{"formula": "CaF2(111)", "case": "reaction CaI* + F* → Ca vacancy + CaFI(g) at a top Ca atom (originally bonded to 7 F), 1.52 nm² cell", "xc": "ωB97M-V//r2SCAN+rVV10", "remark": "not checked against measurements", "etch product desorption energy [eV]": 6.44}
{"formula": "gaseous RhH2(SiHCl2)(PF3)3", "xc": "ωB97X-D3(BJ)", "electric dipole moment [D]": 3.11}
{"formula": "bare RuAl(110)", "case": "surface Ru atom (bonded to H, 6 Al and 4 Ru, and to C and Pt of the adsorbate; 0.3 Å above the adsorbate-free surface's top heavy atom) beside intact adsorbed Pt(MeCp)Me3, coverage 1.00 per nm²", "xc": "PBEsol ΔSCF on r2SCAN+rVV10 geometries", "remark": "its lab check passed, but had no case like this; partly dissociated, with a bond stretched by over 18%; at best metastable, as a reacted form is lower", "Ru 3d5/2 relative binding energy (substrate line set to zero) [eV]": 0.34}
{"formula": "corundum (Al2O3)", "case": "F atom occupying an O lattice site next to a Zr atom occupying an Al lattice site, charge +1, spin 1/2, about C1 symmetry, nucleus: Al with 5 O at 1.76 to 2.00 Å, 2.9 Å from the atom with the most spin", "xc": "HSE06 hybrid DFT", "e²qQ/h of ²⁷Al [MHz]": 5.38, "asymmetry parameter η": 0.73, "spin density integrated over the atom's Voronoi cell [electrons]": 0.035, "integrated s spin density inside the atomic PAW sphere [electrons]": 0.001, "local p-channel spin population (PAW-sphere projection) [electrons]": 0.007, "d contribution to the site's PAW-sphere spin magnetisation [electrons]": 0.006}
{"formula": "α-cristobalite SiO2(101) with 4.9 single silanols per nm²", "case": "band of the Mo-S stretch of SH bonded to Mo (mixed with the Mo-Cl stretch of Cl bonded to Mo; one mode per cell) at the reacting site after the step O-MoCl4* + H2S → O-MoCl3(SH)* + HCl (earlier: MoCl5 binds at O-H and loses Cl as HCl), 1.6 nm² cell", "xc": "GGA-PBEsol", "remark": "such values missed their lab check in r2SCAN+rVV10; the product may have lower forms", "harmonic wavenumber [cm-1]": 427}
{"formula": "SiH3CH3* → SiH2CH3* + H* on Ni/Si-terminated NiSi(111) with 2.6 preadsorbed PF3 per nm²", "case": "simulation cell of 1.16 nm² in the surface plane", "xc": "rev-vdW-DF2", "remark": "not checked against measurements; the layer rearranges into a higher form than its reference, and a lower one may exist", "surface reaction energy ΔE, each adsorbate in its own cell [eV]": -1.04}
{"formula": "β-Si3N4(0001) substrate with reactive-site densities of 6.0 NH2/nm² and 6.0 NH/nm²", "case": "reaction N-SiH2(NEt2)* + NH2 → N-SiH(NH2)(NEt2)* + H (ligand's substitution by a radical; following N-H* + SiH2(NEt2)2 → N-SiH2(NEt2)* + HNEt2; the grafted Si is bonded to one NH of the surface), 1.50 nm² slab cell", "xc": "r2SCAN+rVV10", "new Si-N bond length in the product [Å]": 1.73}
{"formula": "amorphous In-Ga-Zn oxide (In:Ga:Zn = 2:3:1)", "case": "Ga atom (bonded to 4 O; 2.73 Å from the defect) at interstitial H (charge -1; as H on metal; nearest metals In at 1.9 Å, In at 2.0 Å, Ga at 2.7 Å, In at 3.1 Å and Zn at 3.2 Å)", "xc": "r2SCAN meta-GGA", "remark": "such values missed their lab check; a learned potential made the glass; usually not the lowest form at this charge; includes a lasting rearrangement of the glass", "gallium-71 quadrupolar coupling C_Q [MHz]": 15.4, "electric field gradient asymmetry parameter": 0.54}
{"formula": "HfO2", "sg": "No. 29", "case": "Ta atom occupying a Hf lattice site next to an Y atom occupying a Hf lattice site, ground-state configuration in each charge state", "xc": "HSE06 hybrid DFT", "remark": "not checked against measurements", "trap level E_t − E_v (0/-) [eV]": 4.81, "pressure coefficient of the (0/-1) transition level relative to the valence band maximum [meV/GPa]": 13, "d(E_C − E_T)/dp, 0/-1 level [meV/GPa]": -5}
{"formula": "polar orthorhombic (Pca21) ZrO2 with Sn on 6.25% of the cation sites", "case": "(001) film at -2% biaxial strain, one quasi-random Zr30Sn2O64 cell, uniform polarization reversal through the tetragonal structure", "xc": "r2SCAN+rVV10", "remark": "not checked against measurements", "polarisation switching barrier [meV per formula unit]": 46.2, "E_reversed − E_initial (dopants fixed in place) [meV per formula unit]": 0.7, "c-axis spontaneous polarization, half the polarization change on switching [μC/cm2]": 59.4}
{"formula": "W-substituted anatase TiO2 (I41/amd) ([W] = 1.8×10²¹ cm⁻³, 6.25% of Ti sites)", "case": "without spin-orbit coupling, periodic arrangement of neutral dopant atoms, undoped bulk r2SCAN cell dimensions", "xc": "r2SCAN meta-GGA", "remark": "the same calculation in HSE06 missed its lab check", "calculated ΔE_g on doping (host-like band edges) [eV]": 0.045}
{"formula": "amorphous InGaZnO_x (In/Ga/Zn molar ratio 3/2/1)", "case": "O atom (of those within 4 Å) whose 1s level changes most at an O vacancy (charge +2)", "xc": "r2SCAN with half a core hole", "remark": "such values missed their lab check; a learned potential made the glass; some sites aren't minima in HSE06; some sites include a lasting rearrangement of the glass", "edge-onset shift of the O K-edge X-ray absorption, same atom with versus without the defect, mean over 3 sites bonded to 3 In [eV]": -0.74, "O K-edge onset shift relative to the same atom without the defect, averaged over the 4 sites bonded to 3 In and 1 Ga [eV]": 0.00, "edge-onset shift of the O K-edge X-ray absorption, same atom with versus without the defect, mean over 3 sites bonded to 4 In [eV]": -0.44, "O K-edge onset shift relative to the same atom without the defect, averaged over the 3 sites bonded to 1 In and 2 Ga [eV]": -0.15, "O K-edge XAS onset shift versus the same atom in the defect-free cell, averaged over 5 sites with 1 In, 1 Ga and 1 Zn neighbours [eV]": -0.01, "O K-edge XAS onset shift versus the same atom in the defect-free cell, averaged over 3 sites with 1 In, 1 Ga and 2 Zn neighbours [eV]": -0.61}
{"formula": "amorphous Ga-Zn oxide (Ga:Zn = 1:2)", "case": "H atom (neighbours Ga at 1.68 Å (which has 4 O), Zn at 1.93 Å (3 O); nearest O at 2.60 and 2.66 Å) at an O vacancy holding one H (charge 0; as H on metal; the missing O was bonded to 1 Ga and 3 Zn; nearest metals Ga at 2.0 Å, Zn at 2.0 Å, Zn at 2.5 Å, Zn at 2.5 Å and Zn at 2.8 Å)", "xc": "HSE06 on r2SCAN geometries", "remark": "not checked against measurements; a learned potential made the glass; this form is never the stable one in HSE06", "A_iso(¹H) [MHz]": 40.1, "¹H hyperfine coupling tensor principal component (smallest in magnitude) [MHz]": 36.5, "¹H HFCC (intermediate-magnitude principal component) [MHz]": 38.0, "largest-magnitude principal value of the ¹H hyperfine tensor [MHz]": 45.8}
{"formula": "first transition state in the aqueous cleavage of the Si-Si bond of SiH2-SiH2 in the ring SiH2(SiH2)5 (a cluster model of amorphous silicon) by HF", "case": "3 further explicit waters, etchant at 1 mol/L, associative path; at this point: Si-F forms and 2 H transfers", "xc": "B3LYP-D4/C-PCM", "Si–Si distance to the leaving group [Å]": 2.453, "absolute value of the imaginary frequency [cm-1]": 332, "silicon–fluorine separation along the forming bond [Å]": 1.959, "angle between the incoming and leaving groups at the reaction center [degrees]": 175}
{"formula": "amorphous InGaZnO_x (In/Ga/Zn molar ratio 10/1/1)", "case": "O atom (neighbours Ga at 1.83 Å (which has 4 O), In at 2.10 Å (5 O), In at 2.19 Å (6 O)), pristine, quenched model 7, 1 eV broadening, energies calibrated against the measured ZnO peak", "xc": "r2SCAN with half a core hole", "remark": "not checked against measurements; a learned potential made the glass", "absolute height of the 1st of 2 peaks in the oxygen K-edge absorption spectrum [Mb]": 1.19, "X-ray absorption cross-section σ at the 2nd of 2 O K-edge peaks [Mb]": 1.08}
{"formula": "(0001)-oriented hexagonal La2O3 with a hydroxylated surface (OH coverage: 10.0 nm⁻²)", "case": "band of the O-H stretch of weakly hydrogen-bonded OH bonded to three La (the higher in wavenumber of 2 such; one mode per cell) at the reacting site after the step O-HfCl3* + H2O → O-HfCl2(OH)* + HCl (earlier: HfCl4 binds at O-H and loses Cl as HCl), lateral cell size 1.2 nm²", "xc": "GGA-PBEsol", "remark": "one of several forms of this termination; the product may have lower forms", "average bond length for the stretching mode [Å]": 0.978}
{"formula": "C2H2(ads) → 2 CH(ads) on NiAl(100) with Al termination", "xc": "r2SCAN+rVV10//rev-vdW-DF2", "remark": "not checked against measurements", "surface reaction energy ΔE, each adsorbate in its own cell [eV]": -0.26}
{"formula": "Al(C2H5)2(acac) adsorbed on Al/Cu-terminated η2-CuAl(001) (axes b < c < a)", "case": "acac: acetylacetonate", "xc": "detailed balance with unit sticking on r2SCAN+rVV10//rev-vdW-DF2", "remark": "the same calculation in rev-vdW-DF2 missed its lab check on binding energies", "desorption rate constant at 200 °C, log10(k/s⁻¹)": -5.0, "desorption rate constant at 300 °C, log10(k/s⁻¹)": -0.5, "desorption rate constant at 400 °C, log10(k/s⁻¹)": 2.6}
{"formula": "Ga3AlP4", "sg": "P-43m", "case": "Rh on Al's site, an ordered alloy", "xc": "HSE06 hybrid DFT", "remark": "less sure for a partly filled d or f shell; a charge may not be stable", "trap level E_t − E_v (-/2-) [eV]": 2.03, "trap depth E_c − E_t (-/2-) [eV]": 0.26}
{"formula": "hydroxylated (001) surface of monoclinic ZrO2 with 7.5 bridging OH groups per nm²", "case": "surface Zr atom (bonded to 6 O, and to N of the adsorbate; 1.0 Å below the adsorbate-free surface's top heavy atom) beside the adsorbed product of the step O-H* + Hf(NMe2)4 → O-Hf(NMe2)3* + HNMe2, surface coverage 0.93 nm⁻²", "xc": "HSE06 ΔSCF on r2SCAN+rVV10 geometries", "remark": "its lab check passed, but had no case like this; its calibration, in a metal, may not carry over; the product may have lower forms; less sure for a transition metal in a compound", "binding energy E_b of the zirconium 3d5/2 level with respect to the vacuum level of the surface without adsorbates (calibrated to one measured line) [eV]": 186.54}
{"formula": "4H-SiC", "sg": "P63mc", "case": "Be on C's site, 4H polytype, charge -1, C1 but nearly C3v symmetry, local vibrational mode: the only one, in a phonon gap", "xc": "r2SCAN meta-GGA", "fractional contribution of the defect's beryllium atom to the kinetic energy of the mode": 0.20, "fraction of the mode's kinetic energy on a nearby C atom (largest contribution among 3 such atoms)": 0.12, "squared amplitude of the normalized mass-weighted eigenvector on a Si atom 2.00 Å from the defect Be": 0.09, "mode kinetic energy fraction on the 2nd-largest contributor of 3 nearby C atoms": 0.09, "squared amplitude of the normalized mass-weighted eigenvector on a Si atom 2.01 Å from the defect Be": 0.07, "mode kinetic energy fraction on the 3rd-largest contributor of 3 nearby C atoms": 0.07}
{"formula": "hydroxylated rutile SnO2 (110) surface with terminal and bridging OH densities of 4.7 and 4.7 nm⁻² respectively", "case": "reaction O-Sn(tBu)(NMe2)2* + H2O → O-Sn(tBu)(NMe2)(OH)* + HNMe2 (co-reactant's ligand exchange; following O-H* + Sn(tBu)(NMe2)3 → O-Sn(tBu)(NMe2)2* + HNMe2; the grafted Sn is bonded to one O of the surface), 1.29 nm² slab cell", "xc": "r2SCAN+rVV10", "remark": "this method missed its lab check on barriers; a lower path may exist; sensitive to the slab's thickness", "transition-state energy relative to the adsorbed state [eV]": 0.54, "TS energy vs. separated reactants [eV]": -0.18}
{"formula": "ordered AlSb0.5As0.5", "sg": "No. 115", "case": "Zr atom occupying an Al lattice site, ordered alloy", "xc": "DD-RSH-CAM", "minimum Zr–As interatomic distance in charge state +1 [Å]": 2.60, "off-center displacement of Zr (charge state +1) [Å]": 0.16, "minimum Zr–As interatomic distance in charge state 0 [Å]": 2.63, "off-center displacement of Zr (charge state 0) [Å]": 0.34}
{"formula": "Mo3Al", "sg": "No. 223", "case": "C in an interstitial position, energetically preferred site, surrounded by 4 Mo and 2 Al, C chemical potential from diamond", "xc": "r2SCAN+rVV10 on rescaled r2SCAN geometries", "remark": "not checked against measurements", "heat of solution without zero-point correction [eV]": 2.61}
{"formula": "B-Nb2O5", "sg": "No. 15", "case": "Ni atom occupying a Nb lattice site", "xc": "HSE06 hybrid DFT", "minimum Ni–O interatomic distance in charge state +3 [Å]": 1.86, "off-center displacement of Ni (charge state +3) [Å]": 0.71, "minimum Ni–O interatomic distance in charge state +1 [Å]": 1.91, "off-center displacement of Ni (charge state +1) [Å]": 0.53, "minimum Ni–O interatomic distance in charge state -2 [Å]": 1.88, "off-center displacement of Ni (charge state -2) [Å]": 0.15}
{"formula": "c-BN", "case": "O atom occupying a N lattice site next to H in an interstitial position, charge +1, spin 1/2, about C3v symmetry, nucleus: N with 4 B at 1.52 to 1.58 Å, 3.26 Å from the atom with the most spin, mean of 3 alike", "xc": "PBEsol on HSE06 geometries", "remark": "this charge is never the stable one", "isotropic ¹⁴N hfcc [MHz]": 0.46, "dipolar hyperfine coupling T of ¹⁴N (A∥ = A_iso + 2T) [MHz]": 0.28, "e²Qq/h (¹⁴N) [MHz]": -0.43, "spin density integrated over the atom's Voronoi cell [electrons]": 0.003}
{"formula": "CuCl2(001)", "case": "reaction Cu* + 2 Cl* + 2 PEt3(g) → Cu vacancy + CuCl2(PEt3)2(g) at a top Cu atom (originally bonded to 4 Cl), 1.67 nm² cell", "xc": "RPBE//r2SCAN+rVV10", "remark": "not checked against measurements; a lower magnetic state may exist; its electronic state is in doubt", "overall reaction energy per atom removed [eV]": -0.55}
{"formula": "the product complex of the gas-phase abstraction WOF4 + SiCl3 → WOF3 + SiCl3F", "case": "doublet", "xc": "ωB97M-V//ωB97X-D3(BJ)", "remark": "not checked against measurements; strong spin-orbit coupling is left out", "enthalpy relative to the separated reactants at 298 K [kJ mol⁻¹]": -153.4}
{"formula": "CoAl", "sg": "Pm-3m", "case": "antisite disorder, long-range order parameter 0.75, where 1 is ordered and 0 random, begun with parallel moments", "xc": "GGA-PBEsol", "remark": "from only two cells", "shortest Al–Al distance [Å]": 2.47, "d_min(Al–Co) [Å]": 2.33, "shortest Co–Co distance [Å]": 2.33}
{"formula": "amorphous Ga2O3 network", "case": "reaction Ga-O + NH3 → Ga-NH2 + H-O of one molecule with one Ga-O bond, for cleavage of one 1.79 Å bond chosen for its low transition- and final-state energies, with attack on Ga bound to 4 O and the leaving O bridging 2 Ga at 103°", "xc": "transition-state theory on r2SCAN+rVV10", "remark": "not checked against measurements; a learned potential made the glass; other bonds change too; the search is unsure in glasses with a metal; rough, as the saddle's unstable mode wasn't resolved; the attacked bond doesn't fully break; no tunnelling or back reaction", "log10 of the reaction rate constant k in s⁻¹ at 400 °C, starting from the molecular precursor state beside the bond": 7.1, "log10 of the reaction rate constant k in s⁻¹ at 900 °C, starting from the molecular precursor state beside the bond": 9.8}
{"formula": "germanium (100)-(2×1) with a single hydrogen on each dimer atom, after adsorbing 3.1 HCl per square nanometre", "case": "lateral cell area of 1.28 nm²", "xc": "RPBE//r2SCAN+rVV10", "remark": "a rebuilt layer, which a real surface needn't reach; r2SCAN+rVV10 missed its lab check on level shifts", "change in the vacuum level from the unmodified surface, with potentials aligned deep in the slab [eV]": 0.88}
{"formula": "wurtzite AlN", "sg": "No. 186", "case": "Hf atom occupying an Al lattice site next to H in an interstitial position, charge -1, C1 symmetry, local vibrational mode: the highest of 3, mainly a stretch of Hf-H", "xc": "r2SCAN meta-GGA", "harmonic wavenumber [cm-1]": 1847, "harmonic wavenumber with deuterium substituted for the hydrogen atom of the defect [cm-1]": 1317}